Calculated properties

When a Ga atom (bonded to 4 O; to 5 O without the defect; 3.25 Å from the defect) at interstitial H (charge -1; as a hydroxyl; nearest metals Ga at 2.5 Å, In at 2.8 Å, Zn at 3.1 Å, Ga at 3.2 Å and Zn at 5.4 Å) in low-density a-InGaZnO4 (ρ = 5.24 g/cm³) is calculated with r²SCAN (remark: such values missed their lab check; a learned potential made the glass; it may ionize in a larger cell; metals trap two of the electrons, and in HSE06 such forms are almost never as stable as charge +1; includes a lasting rearrangement of the glass; the sign means little, as η is near 1), the ⁷¹Ga C_Q is 21.8 MHz and the ηQ is 0.95.